Computed values

With DFT-r2SCAN, we obtain for a neutral Sc vacancy (Vac_{Sc}) in zircon-type VScO4 [I41/amd, tetragonal] (in the scandium-rich limit) an unrelaxed E_form of 16.54 eV and a total moment difference (final − initial) of 1 Bohr magnetons. Calculations on a neutral O vacancy (VO) in Cr2P3O11 [C2/c, monoclinic] (at (0.09, 0.15, 0.21), Wyckoff 8f, μ_O at the O-rich limit) with r2SCAN+U yield an unrelaxed E_form of 4.12 eV and a total moment difference (final − initial) of 2 Bohr magnetons. Calculations on a neutral Te vacancy in Mg3TeSe2 [Cc] (Te-rich) with r2SCAN+rVV10 yield an unrelaxed E_form of 4.48 eV and a total moment difference (final − initial) of 0.0 Bohr magnetons. Calculations on a neutral O vacancy in CaIrO3 [Cmcm] (site 8f at 0 0.37 0.55, O-rich) with DFT-r2SCAN yield an unrelaxed E_form of 4.01 eV and a total moment difference (final − initial) of 0.4 Bohr magnetons. Calculations on a neutral Au vacancy in Y3Au7Ga4 [C2/m] (site 2c at 0 0 0.5, Au-rich) with DFT-r2SCAN (remark: ends as Ga on Au's site beside a vacancy of Ga) yield an unrelaxed E_form of 1.66 eV. Calculations on a neutral In vacancy (VIn) in In2NiY [Cmcm, orthorhombic] (in the indium-rich limit) with DFT-r2SCAN yield an unrelaxed E_form of 2.44 eV and a total moment difference (final − initial) of 0.0 Bohr magnetons. With DFT-r2SCAN, we obtain for a neutral S vacancy (VS) in AgBaSF [P4/nmm, tetragonal] (in the sulfur-rich limit) an unrelaxed E_form of 3.00 eV and a total moment difference (final − initial) of 0.0 Bohr magnetons. Calculations on a neutral O vacancy (VO) in pyrochlore Ru2Lu2O7 (at (0.41, 0.12, 0.12), Wyckoff 48f, μ_O at the O-rich limit) with DFT-r2SCAN yield an unrelaxed E_form of 4.75 eV. Calculations on a neutral Fe vacancy (VFe) in Al6Fe [Cmcm, orthorhombic] (in the iron-rich limit) with DFT-r2SCAN yield an unrelaxed E_form of 2.45 eV and a total moment difference (final − initial) of 0.0 Bohr magnetons. With DFT-r2SCAN, we obtain for a neutral N vacancy (VN) in TiMg4N4 [P-1, triclinic] (Wyckoff position 2i (0.34, 0.32, 0.53), N-rich limit) an unrelaxed E_form of 3.76 eV and a total moment difference (final − initial) of 1 Bohr magnetons. With r2SCAN+rVV10, we obtain for a neutral Te vacancy (VTe) in Cr2PdTe4 [Fd-3m, cubic] (in the tellurium-rich limit) an unrelaxed E_form of 2.74 eV and a total moment difference (final − initial) of 0.9 Bohr magnetons. Calculations on a neutral O vacancy in IrTaO4 [I41md] (site 8b at 0 0.21 0.26, O-rich) with DFT-r2SCAN yield an unrelaxed E_form of 4.99 eV and a total moment difference (final − initial) of 0.0 Bohr magnetons. Calculations on a neutral S vacancy (VS) in Sc2SiS [Cmcm, orthorhombic] (in the sulfur-rich limit) with DFT-r2SCAN yield an unrelaxed E_form of 4.68 eV and a total moment difference (final − initial) of 0.0 Bohr magnetons. With DFT-r2SCAN, we obtain for a neutral O vacancy (VO) in willemite (Zn2SiO4) (at (0.0, 0.32, 0.75), Wyckoff 18f, μ_O at the O-rich limit) an unrelaxed E_form of 5.79 eV and a total moment difference (final − initial) of 0.0 Bohr magnetons. With DFT-r2SCAN, we obtain for a neutral Ir vacancy in BaIr4Sn6 [I-42m] (Ir-rich) an unrelaxed E_form of 1.96 eV and a total moment difference (final − initial) of 0.0 Bohr magnetons. Calculations on a neutral Y vacancy (VY) in Co4YB [P6/mmm, hexagonal] (1a site (0, 0, 0), Y-rich conditions) with DFT-r2SCAN yield an unrelaxed E_form of 4.15 eV and a total moment difference (final − initial) of 1.4 Bohr magnetons. Calculations on a neutral La vacancy (VLa) in monoclinic NbLaO4 (in the lanthanum-rich limit) with DFT-r2SCAN yield an unrelaxed E_form of 16.86 eV and a total moment difference (final − initial) of 1 Bohr magnetons. With DFT-r2SCAN, we obtain for a neutral P vacancy (VP) in enargite-type Cu3PS4 (in the phosphorus-rich limit) an unrelaxed E_form of 4.06 eV. Calculations on a neutral Se vacancy (VSe) in InAgSeS [Cc, monoclinic] (in the selenium-rich limit) with r2SCAN+rVV10 yield an unrelaxed E_form of 3.24 eV and a total moment difference (final − initial) of 0.0 Bohr magnetons. Calculations on a neutral Ga vacancy (VGa) in Ga5Y3O12 garnet (Wyckoff 24d, x = 0.38, y = 0, z = 0.25, gallium-rich growth) with DFT-r2SCAN yield an unrelaxed E_form of 10.01 eV and a total moment difference (final − initial) of 1 Bohr magnetons. With r2SCAN+rVV10, we obtain for a neutral Cl vacancy (VCl) in Ba8As4Br3Cl [R-3m, rhombohedral] (in the chlorine-rich limit) an unrelaxed E_form of 4.88 eV and a total moment difference (final − initial) of 1 Bohr magnetons. With DFT-r2SCAN, we obtain for a neutral S vacancy in CdZn3S4 [P-43m] (S-rich) an unrelaxed E_form of 4.32 eV and a total moment difference (final − initial) of 0.0 Bohr magnetons. Calculations on a neutral Ba vacancy (VBa) in Ti6Ba2O13 [C2/m, monoclinic] (in the barium-rich limit) with r2SCAN+U yield an unrelaxed E_form of 5.79 eV and a total moment difference (final − initial) of 0.0 Bohr magnetons. With r2SCAN+rVV10, we obtain for a neutral Cd vacancy (VCd) in ZnCdTe2 [P-4m2, tetragonal] (in the cadmium-rich limit) an unrelaxed E_form of 3.03 eV and a total moment difference (final − initial) of 0.0 Bohr magnetons. With DFT-r2SCAN, we obtain for a neutral Co vacancy (VCo) in Co2Y3Ge3 [Cmcm, orthorhombic] (in the cobalt-rich limit) an unrelaxed E_form of 1.04 eV and a total moment difference (final − initial) of 1.1 Bohr magnetons. Calculations on a neutral P vacancy in Ba4SiP4 [P-43n] (site 24i at 0.1 0.35 0.61, P-rich) with r2SCAN+rVV10 yield an unrelaxed E_form of 3.12 eV and a total moment difference (final − initial) of 1 Bohr magnetons. Calculations on a neutral N vacancy (VN) in Sc2C3N6 [R-3c, rhombohedral] (in the nitrogen-rich limit) with DFT-r2SCAN yield an unrelaxed E_form of 4.04 eV and a total moment difference (final − initial) of 1 Bohr magnetons. Calculations on a neutral Nb vacancy in Nb4AlC3 [P63/mmc] (site 4e at 0 0 0.16, Nb-rich) with DFT-r2SCAN yield an unrelaxed E_form of 4.06 eV and a total moment difference (final − initial) of 0.0 Bohr magnetons. With DFT-r2SCAN, we obtain for a neutral Ba vacancy (VBa) in Sr3BaO4 [Cmmm, orthorhombic] (in the barium-rich limit) an unrelaxed E_form of 8.48 eV. With r2SCAN+rVV10, we obtain for a neutral Zn vacancy (VZn) in MoZnTeO6 [P21212, orthorhombic] (in the zinc-rich limit) an unrelaxed E_form of 7.61 eV and a total moment difference (final − initial) of 2 Bohr magnetons. With DFT-r2SCAN, we obtain for a neutral Ti vacancy (VTi) in half-Heusler NiTiSb (in the titanium-rich limit) an unrelaxed E_form of -0.09 eV and a total moment difference (final − initial) of 0.6 Bohr magnetons. With DFT-r2SCAN, we obtain for a neutral B vacancy in AlB2 [P6/mmm] (B-rich) an unrelaxed E_form of 2.61 eV.